First-principles data

GAM gives the Ba<sub>8</sub>AuIn<sub>2</sub>(001) surface [C2/m, no. 12] (t<sub>film</sub> = 22.7 Å) (remark: doubtful: it includes the strain energy of another functional's geometry) a surface energy of 0.60 J/m2.
r2SCAN predicts that a (001) film of ZrTiSn (about 8 Å thick (on the ordered crystal's own axes), with Ga for the outermost Sn) has a net moment of 0.35 μB/atom.
HSE06 predicts that a neutral Ba-on-La antisite defect in BaLa<sub>2</sub>RuO<sub>6</sub> [R-3, no. 148] (simulation box of 40 atoms) has a calculated gap between filled and empty levels of 1.441 eV, a net spin moment of the cell of 9 μB and a largest spin moment on one atom of 1.900 μB.
SCAN+rVV10 gives Ir substituting for Sn in α-SnS [Pnma] (1 in 16) (remark: doubtful: it includes the strain energy of another functional's geometry) a substitution energy of 2.72 eV.
PET-OMat-S (machine-learned potential) gives the Ti<sub>2</sub>CuAl<sub>3</sub>(10-10) surface [P6<sub>3</sub>/mmc, no. 194] (t<sub>film</sub> = 4.4 Å) a surface energy of 1.59 J/m2.
r2SCAN gives a substitutional vanadium impurity at the Mo site (next to 4 Mo and 4 Nb) in Nb<sub>2</sub>WMo<sub>4</sub> [R3m, no. 160] (1 in every 16 substituted) a lattice constant a of 4.503 Å, a lattice constant c of 19.34 Å, a mean distance from the doped site to its 8 nearest neighbours of 2.742 Å and a change in volume per atom of -0.492 %.
r2SCAN+D3(BJ) predicts that the (110) surface plane of cesium hexachlororuthenate(IV) [Fm-3m, no. 225] (t<sub>film</sub> = 14.3 Å) has a largest spin moment on one atom of 1.458 μB.
PET-OMAD-S (machine-learned potential) predicts that Cu12Ga3Ge [Fmm2] has an energy of formation of -0.11 eV/atom.